Calculated properties

DFT-PBEsol predicts that the band of the Si-O stretch of OH bonded to Si (mixed with the symmetric N-C stretch of CH3 bonded to N; the higher in wavenumber of 2 such; 2 modes per cell) at the reacting site after the step O-H* + Mo(NMe2)4 → O-Mo(NMe2)3* + HNMe2 on Q³ α-cristobalite SiO$_2$(101) surface (4.9 SiOH nm⁻²) (1.6 nm² cell) (remark: not checked against measurements; the product may have lower forms; rough, from few k-points) has an absolute IR intensity A per cell (E ∥ surface, both directions summed) of 170 km/mol.